* gas-phase reaction Hf(OMe)3(OtBu) → Hf(OMe)3 + OtBu: PBE0-D3(BJ) Hf-O bond length to the leaving ligand in the reactant 1.913 angstrom, total Wiberg-Mayer bond order to the leaving ligand 0.98, relaxed force constant of the dissociating bond 403 N/m, q_Bader(leaving ligand) in the reactant -0.66 e, bond snapping energy (electronic, unrelaxed fragments) 514 kJ mol⁻¹
* gas-phase reaction HfCl3(OEt) → HfCl3 + OEt: PBE0-D3(BJ) Hf-O bond length to the leaving ligand in the reactant 1.858 angstrom, total Wiberg-Mayer bond order to the leaving ligand 1.17, relaxed force constant of the dissociating bond 501 N/m, q_Bader(leaving ligand) in the reactant -0.56 e, bond snapping energy (electronic, unrelaxed fragments) 539 kJ mol⁻¹